Computed values

- the gas-phase dissociative ionization e⁻ + MoCp2H → MoCp2 + H⁺ + 2 e⁻: B2GP-PLYP-D3(BJ)//ωB97X-D3(BJ) (remark: not checked against measurements) thermodynamic threshold energy at 0 K 16.30 eV
- gas-phase PF₃⁺ formation via e⁻ + RuH₂(PF₃)₂ → RuH₂(PF₃) + PF₃⁺ + 2e⁻: PBE0-D3(BJ)//ωB97X-D3(BJ) (remark: not checked against measurements) thermodynamic threshold energy at 0 K 12.94 eV
- gas-phase EI fragmentation pathway SnCl₂(NH₂)₂ + e⁻ → [SnCl₂(NH₂)]⁺ + NH₂ + 2e⁻: ωB97M-V//ωB97X-D3(BJ) (remark: not checked against measurements) thermodynamic threshold energy at 0 K 11.04 eV
- gas-phase dissociative ionization e⁻ + HfCl3(OMe) → HfCl2(OMe) + Cl⁺ + 2 e⁻: PBE0-D3(BJ)//ωB97X-D3(BJ) (remark: not checked against measurements) thermodynamic threshold energy at 0 K 18.21 eV
- the gas-phase dissociative ionization e⁻ + BMe2(OAc) → BMe(OAc) + CH3⁺ + 2 e⁻: r2SCAN-D4//ωB97X-D3(BJ) (remark: not checked against measurements) thermodynamic threshold energy at 0 K 13.37 eV
- gas-phase dissociative ionization e⁻ + ZnMe2(thf) → ZnMe2 + THF⁺ + 2 e⁻, thf: tetrahydrofuran: ωB97M-V//ωB97X-D3(BJ) (remark: not checked against measurements) thermodynamic threshold energy at 0 K 9.50 eV
- gas-phase reaction e + HfCl₃(OSiH₃) → HfCl₂(OSiH₃) + Cl⁺ + 2e: B2GP-PLYP-D3(BJ)//ωB97X-D3(BJ) (remark: not checked against measurements) thermodynamic threshold energy at 0 K 18.20 eV
- the gas-phase dissociative electron attachment e⁻ + norbornadiene → C7H7 (SMILES C1=CC2C=C[C]1C2) + H⁻, parent molecule: bicyclo[2.2.1]hepta-2,5-diene: r2SCAN-D4//ωB97X-D3(BJ) (remark: not checked against measurements) thermodynamic threshold energy at 0 K 3.73 eV
- gas-phase ion-pair formation e⁻ + WCp(CO)(NO) → W(CO)(NO)⁺ + Cp⁻ + e⁻: PBE0-D3(BJ)//ωB97X-D3(BJ) (remark: not checked against measurements; the double hybrid and the other functionals disagree; a ground state's spin is unsure) thermodynamic threshold energy at 0 K 10.67 eV
- gas-phase dissociative ionization e⁻ + Si(tBu)Cl3 → SiCl3 + tBu⁺ + 2 e⁻: B2GP-PLYP-D3(BJ)//ωB97X-D3(BJ) (remark: not checked against measurements) thermodynamic threshold energy at 0 K 10.35 eV
- gas-phase ion-pair formation e⁻ + InMe2(OAc) → InMe2⁺ + OAc⁻ + e⁻: B2GP-PLYP-D3(BJ)//ωB97X-D3(BJ) (remark: not checked against measurements) thermodynamic threshold energy at 0 K 7.19 eV
- dissociative electron attachment to gas-phase SiFCl₂ yielding SiFCl⁻ + Cl: CCSD(T)//ωB97X-D3(BJ) (remark: not checked against measurements) thermodynamic threshold energy at 0 K 1.96 eV
- the gas-phase dissociative electron attachment e⁻ + Se(SiH3)Cl → SeCl + SiH3⁻: ωB97M-V//ωB97X-D3(BJ) (remark: not checked against measurements) thermodynamic threshold energy at 0 K 1.55 eV
- gas-phase dissociative electron attachment e⁻ + GeMe(NH2)3 → GeMe(NH2)2 + NH2⁻: PBE0-D3(BJ)//ωB97X-D3(BJ) (remark: not checked against measurements) thermodynamic threshold energy at 0 K 3.06 eV
- the gas-phase ion-pair formation e⁻ + NiCl2(OH2) → NiCl(OH2)⁺ + Cl⁻ + e⁻: ωB97M-V//ωB97X-D3(BJ) (remark: not checked against measurements) thermodynamic threshold energy at 0 K 7.81 eV
- the gas-phase dissociative electron attachment e⁻ + CrO2Cl(NH2) → CrO2(NH2)⁻ + Cl: B2GP-PLYP-D3(BJ)//ωB97X-D3(BJ) (remark: not checked against measurements; the double hybrid and the other functionals disagree) thermodynamic threshold energy at 0 K 2.63 eV